Calculated properties

PBE gives MoAsBr (R3m, No. 160) an electron effective mass of 0.46 m_e.